## ZrO2 in Pca21, Er on Zr's site
r²SCAN results
nearest-neighbor Er-O distance (charge state 0): 2.18 Å
off-center distance of the Er dopant, charge state 0: 0.09 Å